DFT results

Crystal	Case	Theory	Remark	Result
vacancy on the Ga site near the interface of Al₂SiO₅ and GaN (0001)	1.5-Å depth in GaN relative to interface 2, (0001̄) (N-polar) GaN face adjoining Al₂SiO₅, bonded to 4 N atoms	HSE	one site in one model; a metastable level; this method missed its lab check	(0/-1) charge transition level above the VBM of GaN 1.44 eV; trap depth below the GaN conduction band edge, 0/-1 transition 1.77 eV; Fermi level above the amorphous Al₂SiO₅ VBM at which charge states 0 and -1 have equal formation energy 2.39 eV; energy from the 0/-1 transition level up to the amorphous Al₂SiO₅ CBM 3.32 eV
O vacancy with added NH near the interface of SiO2 on the polar faces of GaN	amorphous SiO₂ on GaN(0001) (Ga face), interface no. 1, 0.7 Å from the interface into the SiO₂	HSE	one site in one model; this method missed its lab check	(+2/+1) charge transition level above the VBM of GaN 0.05 eV; (+1/0) charge transition level above the VBM of GaN 0.17 eV